First-principles data

When GeS (Pnma) is measured, the band gap is 1.8 eV (300 K). LDA gives GeS [P3m1] (remark: doubtful: it relaxed to a cell whose proportions differ from the given one's by over 8%) a theoretical bandgap of 0.0 eV. PBEsol gives HfAgIn [P63/mmc] an enthalpy of formation of -0.1 eV/atom. vdW-DF-cx predicts that ordered MgZn0.5Cd0.5PtO4 [Imm2] (+1% [010] uniaxial strain, lateral dimensions fixed) has a theoretical minimum direct energy gap of 0.949 eV. PBEsol predicts that In2HfBr6 [C2/m] has a directionally averaged hole effective mass (harmonic mean) of 1.271 mₑ. v2-sregTM gives ZnSnSeO6 [P312] (remark: doubtful) a directionally averaged hole effective mass (harmonic mean) of 3.646 mₑ. PBEsol gives HgAlPSe [R3m] an elastic Debye temperature θD of 250.4 K. SevenNet-l3i5 (machine-learned potential) gives YScTi [I4mm] (remark: without LO-TO splitting) a highest optical phonon frequency at Γ of 211 cm-1. PBEsol gives orthorhombic NiGe [Pnma] (remark: without LO-TO splitting) a highest optical phonon frequency at Γ of 280 cm-1. HSE06+D3(BJ) predicts that Zr3S4Se2 [P3m1] has a theoretical minimum direct energy gap of 1.891 eV. PBEsol gives Ni2AuIn [P4/mmm] an enthalpy of formation of -0.1 eV/atom. PBEsol predicts that TaSiSb [P4/nmm] has an enthalpy of formation of -0.4 eV/atom. r2SCAN gives LaRuGe2 [R-3m] (remark: without LO-TO splitting) a highest optical phonon frequency at Γ of 219 cm-1.